r2SCAN run on BaBe2O7Si2 (space group Pnma) finished: b-axis electron effective mass = 0.43 m₀, effective mass of electrons along the crystallographic a axis = 0.46 m₀, electron effective mass m_e* along the c direction = 0.50 m₀